Q: What does r2SCAN meta-GGA give for B on Si's site next to Ga on Si's site in 4H-SiC [P63mc] (4H polytype, charge -1, C1 symmetry)?
A: The minimum B-C bond distance at the defect in the 96-site cell with one k-point is 1.684 angstrom and the total spin magnetic moment is 1 Bohr magnetons.